DFT results

According to r²SCAN, the (100) surface of CdHg2SeTe2 (Cmc21) (20.2 Å film) has a mean distance to the nearest neighbour of 2.722 Å, a distance between the film's outermost nuclei of 18.48 Å and a shortest distance between two atoms of 2.655 Å. At the r²SCAN level, WSb₂S(110) surface (C2/m) (15.6 Å thick film) shows a mean distance to the nearest neighbour of 2.570 Å, a distance between the film's outermost nuclei of 15.22 Å and a shortest distance between two atoms of 2.241 Å. At the PBEsol level, VCs₃O₂S₂(100) surface (Imm2) (13.0 Å thick film) shows a mean distance to the nearest neighbour of 2.246 Å, a distance between the film's outermost nuclei of 10.17 Å and a shortest distance between two atoms of 1.674 Å. At the r²SCAN level, Cr₄V₃(112̄0) surface (R3m) (8.1 Å thick film) shows a mean distance to the nearest neighbour of 2.398 Å, a distance between the film's outermost nuclei of 6.136 Å and a shortest distance between two atoms of 2.354 Å. At the r²SCAN level, the (010) surface of SrAu2Sn2 (P21/m) (4.6 Å film) shows a mean distance to the nearest neighbour of 2.802 Å, a distance between the film's outermost nuclei of 2.976 Å and a shortest distance between two atoms of 2.696 Å. At the r²SCAN level, WSi(101) surface (P4/nmm) (11.0 Å thick film) shows a mean distance to the nearest neighbour of 2.543 Å, a distance between the film's outermost nuclei of 10.07 Å and a shortest distance between two atoms of 2.510 Å. According to HSE06+D3, a 2D sheet of ordered ReS₀.₅Se₁.₅ (P1̄) (number of layers: 3) has a mean distance to the nearest neighbour of 2.403 Å, a height between the outermost atoms of 16.24 Å and a mean spacing of the layers of 6.402 Å. At the r²SCAN level, Au₄Ta(110) surface (I4/mmm) (4.1 Å thick film) shows a mean distance to the nearest neighbour of 2.816 Å, a distance between the film's outermost nuclei of 2.200 Å and a shortest distance between two atoms of 2.739 Å. At the HSE06 level, ordered Ga₀.₅Al₀.₅P(112̄0) surface (R3̄m) (3.8 Å thick film) shows a mean distance to the nearest neighbour of 2.242 Å, a distance between the film's outermost nuclei of 2.527 Å and a shortest distance between two atoms of 2.196 Å. At the PBEsol level, a (10-10) film of Zr8NO2 (about 12 Å thick (on the ordered crystal's own axes), with S for the outermost O) shows a mean distance to the nearest neighbour of 2.217 Å, a height between the outermost atoms of 11.19 Å and a distance from a replaced site to the nearest atom of the rest of the film of 2.555 Å. At the HSE06 level, Ag₂Ba₂S₂Se(001) surface (C2/m) (17.8 Å thick film) shows a mean distance to the nearest neighbour of 2.731 Å, a distance between the film's outermost nuclei of 15.56 Å and a shortest distance between two atoms of 2.529 Å. According to PBEsol, Co₂Fe₂Mn₃(101̄1) surface (R3̄m) (10.5 Å thick film) (remark: doubtful) has a mean distance to the nearest neighbour of 2.398 Å, a distance between the film's outermost nuclei of 10.24 Å and a shortest distance between two atoms of 2.367 Å. According to HSE06, ordered Cd₀.₇₅Zn₀.₂₅S(112̄0) surface (R3m) (4.0 Å thick film) has a mean distance to the nearest neighbour of 2.385 Å, a distance between the film's outermost nuclei of 2.473 Å and a shortest distance between two atoms of 2.256 Å. According to HSE06, the (100) surface of SrCa4S5 (C2/m) (17.5 Å film) has a mean distance to the nearest neighbour of 2.761 Å, a distance between the film's outermost nuclei of 16.36 Å and a shortest distance between two atoms of 2.609 Å. At the r²SCAN level, La₂Mg₃Sr(110) surface (P4/mmm) (5.6 Å thick film) shows a mean distance to the nearest neighbour of 3.266 Å, a distance between the film's outermost nuclei of 4.037 Å and a shortest distance between two atoms of 3.174 Å. According to HSE06, InAgMg₂S₄(010) surface (Cm) (6.1 Å thick film) has a mean distance to the nearest neighbour of 2.395 Å, a distance between the film's outermost nuclei of 4.584 Å and a shortest distance between two atoms of 2.321 Å.